Task: estimate the r2SCAN result for a Ge vacancy with added H near the interface of pseudomorphic Si0.5Ge0.5 on Si(001) (depth in Si₀.₅Ge₀.₅ = 3.5 Å, relative to interface 1) (remark: one site in one model; not checked against measurements).
Answer: binding energy of H (positive for bound) referenced to the H interstitial 8.1 Å deep in Si₀.₅Ge₀.₅, E_F at midgap of Si₀.₅Ge₀.₅ 1.89 eV and H binding energy, interstitial reference 8.1 Å into the Si₀.₅Ge₀.₅ (positive = bound), n-type limit with E_F at the Si₀.₅Ge₀.₅ CBM 1.47 eV